Calculated properties

Within SevenNet-l3i5+D3(BJ) (machine-learned potential), the point defect V_Te^{×} in Cs3RbTe2 (space group P-4m2, #115) (24-atom cell, from the pure elements) is found to have a defect formation energy of 1.7 eV.
Within DFT (r2SCAN), the point defect V_Sc^{×} (site 1 of 3) in Sc2Rh3Ga (space group P-3m1, #164) (36-atom cell, from the pure elements) is found to have a defect formation energy of 3.7 eV.
The point defect V_Pt^{×} in Ba2Pt6BSb (space group R-3m, #166) (30-atom cell, from the pure elements) was studied in DFT (PBEsol) (remark: doubtful: it relaxed to a cell whose proportions differ from the given one's by over 8%), where its defect formation energy equals 0.9 eV.
Within DFT (r2SCAN), the point defect V_Si^{×} (site 1 of 3) in La2Ir3PdSi4 (space group P-4m2, #115) (30-atom cell, from the pure elements) is found to have a defect formation energy of 2.5 eV.
Within DFT (PBEsol), the point defect V_In^{×} (site 4 of 4) in In4Al3P7 (space group R3m, #160) (42-atom cell, from the pure elements) (remark: doubtful) is found to have a defect formation energy of 3.9 eV.
Within TPSS, a neutral Ge-on-Si antisite in Mg2GeSi2O8 (space group C2/m) (26-atom cell, from the pure elements) (remark: doubtful: it includes the strain energy of another functional's geometry) is found to have a defect formation energy of 3.3 eV.
Within mBEEF, a neutral O vacancy (2-fold site) in K2MoO3S (space group C2/m) (28-atom cell, from the pure elements) (remark: doubtful: it includes the strain energy of another functional's geometry) is found to have a defect formation energy of 5.2 eV.
Within SOGGA11, the point defect V_Mo^{×} (site 3 of 3) in NbMo5PtAg (space group Pmm2, #25) (32-atom cell, from the pure elements) (remark: doubtful: it includes the strain energy of another functional's geometry) is found to have a defect formation energy of 1.4 eV.
Within DFT (r2SCAN), a neutral B interstitial in LaRhSn3 (space group I4mm) (25-atom cell, from the pure elements) is found to have a defect formation energy of 2.1 eV.
Within r²SCAN+D3(BJ), the point defect O_i^{×} in Sr2AgGeSi2 (space group Fmmm, #69) (24-atom cell, from the pure elements) (remark: doubtful: it includes the strain energy of another functional's geometry) is found to have a defect formation energy of -3.6 eV.
Within DFT (PBEsol), the point defect V_Zr^{×} (site 3 of 5) in Zr4InN (space group P2/m, #10) (24-atom cell, from the pure elements) is found to have a defect formation energy of 2.1 eV.
Within DFT (r2SCAN), the point defect V_Te^{×} (site 6 of 6) in Mg2BeCd3Te6 (space group P3m1, #156) (48-atom cell, from the pure elements) is found to have a defect formation energy of 3.2 eV.
The point defect Se_Ag^{×} in YAgSeTe (space group Cmm2, #35) (32-atom cell, from the pure elements) was studied in r²SCAN+SOC (remark: doubtful: it includes the strain energy of another functional's geometry), where its defect formation energy equals 1.1 eV.
Within DFT (r2SCAN), the point defect Al_Co^{×} (site 2 of 2) in TaCo6Al (space group P-6m2, #187) (24-atom cell, from the pure elements) is found to have a defect formation energy of -0.7 eV.
The point defect V_Rh^{×} in La2Rh3Ge (space group R-3m, #166) (24-atom cell, from the pure elements) was studied in DFT (PBEsol), where its defect formation energy equals 2.0 eV.
Within DFT (r2SCAN), a neutral Ca-on-Y antisite in CaYSeS (space group R3m) (28-atom cell, from the pure elements) is found to have a defect formation energy of -0.4 eV.
Within r²SCAN+rVV10, the point defect V_Al^{×} (site 1 of 5) in Ga2Al5P4As3 (space group R3m, #160) (42-atom cell, from the pure elements) is found to have a defect formation energy of 5.4 eV.
A neutral H interstitial in TiW (space group R3) (32-atom cell, W-rich) was studied in hybrid DFT (HSE06) (remark: doubtful: it includes the strain energy of another functional's geometry), where its defect formation energy equals -0.7 eV.
Within PET-OMat-S+D3(BJ) (machine-learned potential), the point defect V_Cd^{×} (site 1 of 4) in Cd2ZnSSe2 (space group Pm, #6) (48-atom cell, from the pure elements) is found to have a defect formation energy of 2.6 eV.
Within PET-OMAD-S (machine-learned potential), the point defect V_Zn^{×} in BaSrAg2Zn2 (space group P-3m1, #164) (24-atom cell, from the pure elements) is found to have a defect formation energy of 0.6 eV.
Within PET-MAD-S 1.6 (machine-learned potential), the point defect V_Se^{×} in Ge4SeTe3 (space group Cm, #8) (32-atom cell, from the pure elements) is found to have a defect formation energy of 2.2 eV.
Within DFT (PBEsol), a neutral Zr vacancy (site 1 of 2) in Zr3V2C5 (space group R-3m) (40-atom cell, from the pure elements) is found to have a defect formation energy of 8.2 eV.
Within WC, a neutral Ge-on-V antisite in Ti2VGe2 (space group P4/mbm) (30-atom cell, from the pure elements) (remark: doubtful: it includes the strain energy of another functional's geometry) is found to have a defect formation energy of 1.5 eV.
A neutral S vacancy in Mn3Sn2S2 (space group R-3m) (28-atom cell, from the pure elements) was studied in DFT (PBEsol), where its defect formation energy equals 3.2 eV.
Within r²SCAN+D3(BJ), a neutral As-on-In antisite in In2GaBAs4 (space group Pmm2) (32-atom cell, from the pure elements) is found to have a defect formation energy of 1.9 eV.
Within hybrid DFT (HSE06), the point defect V_Sn^{×} in CuAuSn (space group F-43m, #216) (24-atom cell, from the pure elements) (remark: doubtful: it includes the strain energy of another functional's geometry) is found to have a defect formation energy of 1.6 eV.
Within r²SCAN-L, the point defect N_i^{×} in NbAu2Zn3 (space group P4/mmm, #123) (24-atom cell, from the pure elements) (remark: doubtful: it includes the strain energy of another functional's geometry) is found to have a defect formation energy of -0.4 eV.
Within DFT (r2SCAN), a neutral Sb-on-Ga antisite (site 4 of 5) in Ga5P4Sb (space group Cm) (30-atom cell, from the pure elements) is found to have a defect formation energy of 2.9 eV.
The point defect V_Ge^{×} (site 2 of 15) in Ge15C (space group P1, #1) (32-atom cell, Ge-rich) was studied in DFT-LDA (remark: doubtful: it includes the strain energy of another functional's geometry), where its defect formation energy equals 2.9 eV.
Within r²SCAN+rVV10, the point defect V_Te^{×} (site 3 of 3) in Mo2STe3 (space group P3m1, #156) (24-atom cell, from the pure elements) (remark: doubtful: it includes the strain energy of another functional's geometry) is found to have a defect formation energy of 2.5 eV.
The point defect V_Sb^{×} (5-fold site) in CaSb3 (space group C2/m, #12) (32-atom cell, Sb-rich) was studied in DFT (r2SCAN), where its defect formation energy equals 0.8 eV.
Within DFT (r2SCAN), the point defect Au_Cs^{×} in CsAuTe (space group Pmma, #51) (24-atom cell, from the pure elements) is found to have a defect formation energy of 2.9 eV.